Simulation summary

phonons alone in r²SCAN, at 300 K gives lanthanum palladium silicide (La2Pd3Si) in R-3m (spin-orbit: if heavy) an electron-phonon resistivity ρ_e-ph at T = 300 K of 53.69 μΩ-cm and a r2SCAN electron mean free path at 300 K, including any spin-orbit correction of 3.0 nm.
r²SCAN gives the Li-Ca-In compound LiCa4In3 in R-3m an intraband plasma energy at the r2SCAN level of 3.64 eV, a ρ(300 K) for 8 nm × 8 nm wire from r2SCAN of 66.3 μΩ-cm, a ρ_ph(77 K) from Ziman's formula with r2SCAN of 8.38 μΩ-cm, an electron mean free time in the Drude model at 300 K of 9.5 fs, a temperature coefficient of the phonon-limited resistivity at 300 K in r2SCAN of 0.344 % per K and a resistivity ratio of the least conductive to the most conductive direction at the r2SCAN level of 1.01.
r²SCAN predicts that PbAl4O7 in C2/c has an E_form of -2.93 eV/atom.
r²SCAN+rVV10 predicts that the (02-21) facet of BaGe7P12 in R-3 has an E_surf of 0.88 J m⁻².
r²SCAN, from the Fermi surface gives the Li-Mg-Al compound Li6MgAl2 in Pnnm a mean plasma frequency of 4.90 eV.
r²SCAN+rVV10 predicts that the (100) facet of Ca-Au compound Ca5Au2 in C2/c has an E_vac − E_F of 2.74 eV.
HSE06 predicts that Cu2ZnSiTe3S in P1 has a computed band gap of 1.48 eV.
HSE06 predicts that MgZnTeSe in P3m1 has a computed band gap of 2.54 eV.
harmonic phonons in HSE06 (as a correction to r²SCAN's) predicts that titanium tin oxide (Ti3SnO8) in Immm (element: Ti) has a minimum Γ-point optical mode frequency with the HSE06 hybrid functional (imaginary modes negative) of -58 1/cm, a highest zone-centre mode wavenumber from HSE06 neglecting LO/TO splitting of 812 1/cm, a lowest phonon frequency at cell-doubling wavevectors (HSE06, negative if imaginary) of -98 1/cm, a largest imaginary phonon frequency (HSE06, given as negative, 0 if none) of -98 1/cm and a phonon ω_max (HSE06) of 825 1/cm.
r²SCAN+rVV10 predicts that Pr2TeS in R3m has a mean atomic volume of 28.2 A^3/atom.
r²SCAN gives the Ca-Y-In compound CaYIn in P6_3/mmc an E_form of -0.51 eV/atom.
r²SCAN gives the (101) facet of rhodium palladium boride (RhPdB) in Fdd2 an E_surf of 1.89 J m⁻².
HSE06 predicts that hafnium titanium tin oxide (HfTi3Sn4O12) in I4mm has a computed band gap with SOC of 2.48 eV, a mass density of 5.99 g/cm3 and an energy relative to the most stable decomposition products of 137 meV per atom.
r²SCAN gives the (010) facet of indium aluminum nitride (In2AlN3) in Cm an ionization energy of 5.44 eV.
r²SCAN gives lithium strontium bromide (Li2SrBr4) in Pnma a net spin moment of 0.00 μ_B/atom.
AMSET without the carriers' screening of phonons (r²SCAN's bands fitted to HSE06's, without spin-orbit coupling) predicts that Sr3(BO3)As in P63/mmc (temperature: 900, bands: hse06, carriers: holes, doping: 19) has a p-type carrier mobility at 900 K computed with AMSET of 1 cm² V⁻¹ s⁻¹, an AMSET hole mobility along the second-best axis at 900 K of 0.0 cm² V⁻¹ s⁻¹, a relative contribution of polar optical phonons to hole scattering in the pure crystal at 900 K of 94 %, an inverse hole lifetime due to polar phonons in the impurity-free crystal at 900 K of 1001.7 per ps, a hole drift mobility μ computed using AMSET at a carrier density of 10¹⁹ cm⁻³ and 900 K of 1 cm² V⁻¹ s⁻¹ and an electrical conductivity σ computed with AMSET for 10¹⁹ cm⁻³ hole doping at 900 K of 2 S/cm.